Calculated properties

Compound	Theory	Remark	Adsorption energy from the free atom (negative if bound) [eV]
single Zn adatom on Si(100)-(2×1), with one OH and one H on each dimer, and every OH on the same side of the row	HSE06+D3(BJ)//r²SCAN+rVV10	the same calculation in r2SCAN+rVV10 missed its lab check on metal adatoms; the adatom is only metastable, as it can react with the surface; D3's coefficients switch near this geometry	-0.398
single Sb atom adsorbed on monolayer 1T-ZrS₂	rev-vdW-DF2	not checked against measurements	-1.166
isolated Cr adatom on single-layer WS₂	DFT-PBEsol	the same calculation in r2SCAN+rVV10 missed its lab check on metal adatoms; a closer site of lower spin may have been missed	-1.232
a single Au adatom on Rh(111) under 3% of biaxial compression	RPBE	the same calculation in r2SCAN+rVV10 missed its lab check on metal adatoms	-2.377
Na adatom on Au(100)	r²SCAN+rVV10	this method missed its lab check on metal adatoms	-2.609
Ta adatom on Pt(100)	DFT-PBEsol	the same calculation in r2SCAN+rVV10 missed its lab check on metal adatoms; the adatom is metastable, as it's lower once it enters or rearranges the surface	-10.207
isolated In atom on 2×1-reconstructed Ge(100) with each dimer atom capped by one H	HSE06+D3(BJ)//r²SCAN+rVV10	the same calculation in r2SCAN+rVV10 missed its lab check on metal adatoms; may depend on the cell and k-mesh	-1.195
Zr adatom on Al(110)	r²SCAN+rVV10	this method missed its lab check on metal adatoms; the adatom is metastable, as it's lower once it enters or rearranges the surface	-5.333
Si adatom on Nb(110)	r²SCAN+rVV10	not checked against measurements	-5.324
a single Cl adatom on W(100)	r²SCAN+rVV10	not checked against measurements; the program warned about an electronic state; the slab's magnetism may be an artefact	-4.884
single Co adatom on 3% biaxially tensile-strained Ag(111)	r²SCAN+rVV10	this method missed its lab check on metal adatoms	-2.627
a single W adatom on Cu(111) with Pb in a quarter of its top layer	r²SCAN+rVV10	this method missed its lab check on metal adatoms; the adatom is metastable, as it's lower once it enters or rearranges the surface; functionals disagree on its spin; the added element's arrangement is assumed	-3.777
one adsorbed Pd atom on the bare (101̄0) surface of AlN	r²SCAN+rVV10	this method missed its lab check on metal adatoms	-3.053
single Al atom adsorbed on monolayer 1T-PtS₂	HSE06+D3(BJ)//r²SCAN+rVV10	the same calculation in r2SCAN+rVV10 missed its lab check on metal adatoms; the adatom is metastable, as it's lower once it enters or rearranges the surface	-2.555
a single Zr adatom on Mo(100)	DFT-PBEsol	the same calculation in r2SCAN+rVV10 missed its lab check on metal adatoms	-7.588
a single V adatom on Ru(0001), with a full layer of H in fcc hollows	rev-vdW-DF2	the same calculation in r2SCAN+rVV10 missed its lab check on metal adatoms	-4.491
B adatom on Ni(100)	r²SCAN+rVV10	not checked against measurements	-7.003
single W adatom on Ta(110) with Cu in a quarter of its top layer	r²SCAN+rVV10	this method missed its lab check on metal adatoms; the added element's arrangement is assumed	-6.260